Calculated properties

According to r2SCAN, the (010) surface of perovskite CdVO3 [Pnma] has a r2SCAN E_ads(H₂, molecular) of -0.10 eV.
According to r2SCAN, the Ag₂Y(1 0 3) surface [I4/mmm] has a work function of 3.70 eV.
At the r2SCAN level, the Al₃CNb₅(101̄0) surface [P6₃/mcm] (slab: large) shows a r²SCAN adsorption energy of F of -1.728 eV.
According to PBEsol, AgHg₂InTe₄ [I4̄2m] has a formation enthalpy of -0.18 eV per atom.
According to r2SCAN, B₄Co₄MgSc [P2₁/m] has a volume per atom of 9.8 Å³/atom.
At the r2SCAN level, AlLu₃O₆ [Cmc2₁] shows a formation enthalpy of -3.71 eV per atom.
According to r2SCAN+rVV10, F₈Sn₃ [P2₁/c] has a density ρ of 5.12 g/cm³, an energy above the convex hull of competing phases of -22 meV/atom and a cohesive energy of the solid of 4.21 eV per atom.
At the r2SCAN level, Ca₅Sb₃ [P6₃/mcm] shows an elongation of the Wulff shape of 1, an equilibrium morphology flatness of 1.37, a relative area of the most exposed facet family in the Wulff construction of 37 %, a weighted surface energy γ̄ (Wulff shape) of 0.63 J/m^2, an E_f of a 5 nm nanoparticle of -1.026 eV per atom and a sphericity of the Wulff shape of 0.94.
According to r2SCAN, averaged at 300 K, over all directions, AgAsCu₂S₄ [I4̄2m] has a ⟨m_h*⟩ of 0.61 m₀.
At the the study of adsorption in HSE06 (starting from r2SCAN's structures) level, the CuHf₂Sb₃(0 0 1) surface [P4̄m2] shows a HSE06-calculated hydrogen adsorption energy ΔE_H of -0.19 eV, a HSE06-calculated nitrogen adsorption energy ΔE_N of -0.09 eV and a HSE06 adsorption energy difference ΔE_H* − ΔE_N* of -0.10 eV.
According to r2SCAN+rVV10, Y7Pd2Te2 [Imm2] has a formation enthalpy of -0.94 eV per atom.
According to r2SCAN, the BeIr₂Si(1 0 0) surface [Fm3̄m] has a surface energy γ of 1.91 J/m^2.
At the r2SCAN level, N-melilite (N₄O₃Si₃Y₂) shows an elongation of the Wulff shape of 1, an equilibrium morphology flatness of 1.25, a relative area of the most exposed facet family in the Wulff construction of 43 %, a weighted surface energy γ̄ (Wulff shape) of 1.84 J/m^2, an E_f of a 5 nm nanoparticle of -2.163 eV per atom and a sphericity of the Wulff shape of 0.94.
At the HSE06 level, Mg15SnNb32O96 [C2] shows a calculated E_g^SOC of 2.09 eV.
At the r2SCAN level, CuAlO(AsO4) [P21/c] shows a net spin moment of 0.00 μB per atom.
According to r2SCAN, N₃ScY₂ [Immm] has a shear modulus μ of 135 GPa and a Young modulus of 324 GPa.